Computed values

compound & symmetry & case & theory & remark & result \\
\hline
orthorhombic Be2SeS & Imma & - & r2SCAN & - & me* 0.49 m_e \\
hexagonal Cd4Pd2GaAl & P-6m2 & at the lattice parameters of Mg4Pd2GaAl & r2SCAN & - & phonon-limited basal-plane resistivity at room temperature 6.225 μΩ·cm; phonon resistivity ρph parallel to c at room temperature 18.61 μΩ·cm; λ 0.265; electron MFP at room temperature 17.99 nm \\
orthorhombic Zn3TeS2 & I212121 & +3% equibiaxial strain in (001) & LDA & - & strain energy 12.46 meV per atom; average of the two in-plane principal stresses (tension taken as positive) 3.297 GPa \\
monoclinic OsTlOCl4 & C2/m & +1% equibiaxial strain in (100) & r²SCAN+rVV10 & - & longest Os–neighbour distance in the first coordination sphere 1.859 Å; strain along the (100) plane normal -0.979 % \\
trigonal HgGeS & P3m1 & - & BEEF-vdW & - & enthalpy of formation -0.19 eV atom⁻¹ \\
trigonal HgZnSeTe & P3m1 & - & HSE06 & doubtful: the gap is so narrow that the bands may be inverted & me* 0.04 m_e \\
corundum Ir2O3 & - & - & HSE06 & doubtful: it includes the strain energy of another functional's geometry & enthalpy of formation -0.44 eV atom⁻¹ \\
tetragonal Na2TlPSe4 & I-42m & under 6 GPa & PBEsol & - & volume per atom 22.8 Å³ per atom \\